Calculated properties

Ga2Al4AsBi5 (space group P3m1), +1% biaxial strain in the (11-20) plane; GGA-PBEsol; total energy per atom referenced to zero strain: 1.400 meV atom⁻¹; average of the two in-plane principal stresses (tension taken as positive): 0.843 GPa
BaAl2ZrO6 (space group P21/c), -2.4% biaxial strain in the (001) plane; rigid-ion Morse (force field); total energy per atom referenced to zero strain: 8.120 meV atom⁻¹; average of the two in-plane principal stresses (tension taken as positive): -4.113 GPa
GdMnSi (space group P4/nmm), +1% biaxial strain in the (100) plane, other dimensions held; PET-OMat-S (machine-learned potential); total energy per atom referenced to zero strain: 2.127 meV atom⁻¹; average of the two in-plane principal stresses (tension taken as positive): 1.737 GPa
rubidium orthosilicate (space group P-1, no. 2), uniaxial strain ε = -1% along [100]; GGA-PBEsol; total energy per atom referenced to zero strain: 0.326 meV atom⁻¹; uniaxial stress (+ tensile, − compressive): -0.461 GPa
Sr-Ag-Cu compound Sr4AgCu3 (space group Pmm2, no. 25), uniaxial strain ε = -1% along [100]; CHGNet 0.3.0 (machine-learned potential); total energy per atom referenced to zero strain: 0.194 meV atom⁻¹; uniaxial stress (+ tensile, − compressive): -0.206 GPa
C5FeO5 (space group C2/c, no. 15), +2% biaxial strain in (001), no Poisson relaxation; r²SCAN+D3(BJ); total energy per atom referenced to zero strain: 0.775 meV atom⁻¹; average of the two in-plane principal stresses (tension taken as positive): 0.347 GPa
TiNiZn5 (space group P4/mmm), +2.4% biaxial strain in the (001) plane, other dimensions held; SevenNet-l3i5 (machine-learned potential); total energy per atom referenced to zero strain: 10.59 meV atom⁻¹; average of the two in-plane principal stresses (tension taken as positive): 4.374 GPa
thortveitite-type copper(II) pyroarsenate, uniaxial strain ε = -1.6% along [001]; PET-OMat-S (machine-learned potential); total energy per atom referenced to zero strain: 0.519 meV atom⁻¹; uniaxial stress (+ tensile, − compressive): -0.736 GPa
Sn3S3Se2Te (space group P3m1, no. 156), +1.6% biaxial strain in (0001), no Poisson relaxation; r²SCAN+D3(BJ); total energy per atom referenced to zero strain: 5.496 meV atom⁻¹; average of the two in-plane principal stresses (tension taken as positive): 2.070 GPa
Mg2TiSiN4 (space group Pmn21), +0.5% biaxial strain in the (001) plane; r²SCAN; total energy per atom referenced to zero strain: 0.468 meV atom⁻¹; average of the two in-plane principal stresses (tension taken as positive): 1.469 GPa
ordered CuIn0.5Al0.5O2 (space group P2/m, no. 10), (100) plane strained biaxially by +1%; r²SCAN; total energy per atom referenced to zero strain: 1.529 meV atom⁻¹; average of the two in-plane principal stresses (tension taken as positive): 2.280 GPa
SrFeBi2O6 (strontium iron bismuth oxide) (space group R3, no. 146), uniaxial strain ε = +2% along [0001]; PET-OMat-S (machine-learned potential); total energy per atom referenced to zero strain: 1.673 meV atom⁻¹; uniaxial stress (+ tensile, − compressive): 1.668 GPa
InAl7As7P (space group Cm), +1.5% biaxial strain in the (100) plane; SevenNet-0 (machine-learned potential); total energy per atom referenced to zero strain: 4.328 meV atom⁻¹; average of the two in-plane principal stresses (tension taken as positive): 1.900 GPa
CaPdBN (space group P4/nmm, no. 129), (110) plane strained biaxially by +3%; HSE (remark: doubtful); total energy per atom referenced to zero strain: 18.46 meV atom⁻¹
Sr-Pd-Al compound Sr2Pd2Al (space group Fdd2, no. 43), (001) plane strained biaxially by -1%; PET-OMat-S (machine-learned potential); total energy per atom referenced to zero strain: 1.297 meV atom⁻¹; average of the two in-plane principal stresses (tension taken as positive): -0.836 GPa
Sn5S7 (tin sulfide) (space group P-3m1, no. 164), (0001) plane strained biaxially by +0.8%; r²SCAN+rVV10 (remark: doubtful); total energy per atom referenced to zero strain: 1.066 meV atom⁻¹
alpha-PbO2-type germania, (010) plane strained biaxially by -3%; SevenNet-0 (machine-learned potential); total energy per atom referenced to zero strain: 21.91 meV atom⁻¹; average of the two in-plane principal stresses (tension taken as positive): -12.55 GPa
B2PAs (space group R3m, no. 160), (10-10) plane strained biaxially by +2.4%; MACE-MPA-0 (machine-learned potential); total energy per atom referenced to zero strain: 14.71 meV atom⁻¹; average of the two in-plane principal stresses (tension taken as positive): 7.375 GPa
O1-nickel dioxide (space group P-3m1, no. 164), uniaxial strain ε = +1.6% along [1-100]; r²SCAN+rVV10; total energy per atom referenced to zero strain: 2.480 meV atom⁻¹; uniaxial stress (+ tensile, − compressive): 5.510 GPa
TiMo4Al (space group C2/m), +1.5% uniaxial strain along [001], other dimensions held; EAM (force field); total energy per atom referenced to zero strain: 3.232 meV atom⁻¹; uniaxial stress (+ tensile, − compressive): 4.209 GPa
C40 chromium disilicide (space group P6222, no. 180), uniaxial strain ε = +2% along [11-20]; GGA-PBEsol; total energy per atom referenced to zero strain: 5.430 meV atom⁻¹; uniaxial stress (+ tensile, − compressive): 7.440 GPa
Mn2FePtPd2 (space group P4mm), +3% uniaxial strain along [110], other dimensions held; MACE-MPA-0 (machine-learned potential) (remark: not the ground state); total energy per atom referenced to zero strain: 8.638 meV atom⁻¹; uniaxial stress (+ tensile, − compressive): 6.048 GPa
InAl7N2P6 (space group Pmm2), +2.4% uniaxial strain along [010]; PET-OMAD-S (machine-learned potential); total energy per atom referenced to zero strain: 4.279 meV atom⁻¹; uniaxial stress (+ tensile, − compressive): 3.042 GPa
orthorhombic tridymite (silicon dioxide) (space group C2221, no. 20), uniaxial strain ε = +1% along [100]; Tersoff (force field); total energy per atom referenced to zero strain: 0.370 meV atom⁻¹; uniaxial stress (+ tensile, − compressive): 0.744 GPa
AgAl2S4 (silver aluminum sulfide) (space group P-42m, no. 111), +1.5% biaxial strain in (001), no Poisson relaxation; PET-OMat-S (machine-learned potential); total energy per atom referenced to zero strain: 3.028 meV atom⁻¹; average of the two in-plane principal stresses (tension taken as positive): 1.414 GPa
6H-zinc sulphide, (10-10) plane strained biaxially by +1%; r²SCAN; total energy per atom referenced to zero strain: 1.508 meV atom⁻¹; average of the two in-plane principal stresses (tension taken as positive): 1.413 GPa
Fe-Al compound Fe5Al3 (space group Im-3m, no. 229), +2% biaxial strain in (001), no Poisson relaxation; GGA-PBEsol; total energy per atom referenced to zero strain: 12.07 meV atom⁻¹; average of the two in-plane principal stresses (tension taken as positive): 8.289 GPa
ordered Sn0.4Ge0.3Si0.3 (space group Imm2, no. 44), (001) plane strained biaxially by -3%; GFN1-xTB (tight binding); total energy per atom referenced to zero strain: 12.11 meV atom⁻¹; average of the two in-plane principal stresses (tension taken as positive): -2.319 GPa
L12 titanium trialuminide (space group Pm-3m, no. 221), (001) plane strained biaxially by -0.75%; MACE-MPA-0 (machine-learned potential); total energy per atom referenced to zero strain: 1.032 meV atom⁻¹; average of the two in-plane principal stresses (tension taken as positive): -1.443 GPa
ordered Fe2Si1.5Ge1.5 (space group C222, no. 21), uniaxial strain ε = -0.75% along [001]; r²SCAN; total energy per atom referenced to zero strain: 0.573 meV atom⁻¹; uniaxial stress (+ tensile, − compressive): -1.885 GPa
copper(II) molybdate-III, (001) plane strained biaxially by +1%; GGA-PBEsol (remark: doubtful); total energy per atom referenced to zero strain: 0.946 meV atom⁻¹; average of the two in-plane principal stresses (tension taken as positive): 1.995 GPa
ordered Hg0.4Zn0.6Te (space group I-4m2, no. 119), (001) plane strained biaxially by +3%; GGA-PBEsol; total energy per atom referenced to zero strain: 8.084 meV atom⁻¹; average of the two in-plane principal stresses (tension taken as positive): 1.410 GPa